Crystal & Symmetry & System & Method & ΔQ in the one-dimensional configuration coordinate diagram (0/-1) [amu^½ Å] & Largest single-atom relaxation between charge states 0 and -1 [angstrom] \\
\hline
monoclinic HfO₂ & P2₁/c & nitrogen on the oxygen site next to tantalum on the hafnium site, 4-coordinate O site, mean O–Hf bond length 2.20 Å, spin-only moments 0 μB (charge 0) and 1 μB (charge -1) & r²SCAN & 1.42 & 0.12 \\